Computed values

Crystal; Space group; Method; Position of the reflectivity dip [nm]; Reflectivity at the dip [%]
tetragonal intermetallic Y2Au3Al4Sn; P-4m2, No. 115; r2SCAN meta-GGA; 710; 50
hexagonal intermetallic Ba5Al5Sn; P-6m2, No. 187; r2SCAN meta-GGA; 500; 45
rhombohedral intermetallic Y4Ru2CuZn; R-3m, No. 166; r2SCAN meta-GGA; 390; 38
rhombohedral intermetallic YScMg2Pd4; R-3m, No. 166; r2SCAN meta-GGA; 400; 32
La4MgZn3; Pmmm; r2SCAN meta-GGA; 650; 58
orthorhombic MgNiP (magnesium nickel phosphide); Pnma, No. 62; r2SCAN meta-GGA; 660; 29
hexagonal CaZnGe (calcium zinc germanide); P63/mmc, No. 194; r2SCAN meta-GGA; 720; 52
orthorhombic intermetallic Sc2PtZn2; Cmmm, No. 65; r2SCAN meta-GGA; 410; 35
LaRuRh2Ga4; R-3m; r2SCAN meta-GGA; 580; 44
cubic ordered InSb0.75As0.25; P-43m, No. 215; r2SCAN+rVV10; 490; 38
trigonal La4Pt2I3 (lanthanum platinum iodide); P-3m1, No. 164; r2SCAN+rVV10; 480; 18
Sr3Pd4In4; I-43m; r2SCAN meta-GGA; 570; 42
orthorhombic ZrMoN2 (zirconium molybdenum nitride); Pnma, No. 62; r2SCAN meta-GGA; 440; 43
orthorhombic Cu2GaS3 (copper gallium sulfide); Imm2, No. 44; r2SCAN meta-GGA; 680; 6
orthorhombic Y2NiGe6 (yttrium nickel germanide); Cmmm, No. 65; r2SCAN meta-GGA; 410; 49
monoclinic niobium(IV) oxide (NbO2); C2, No. 5; r2SCAN meta-GGA; 610; 20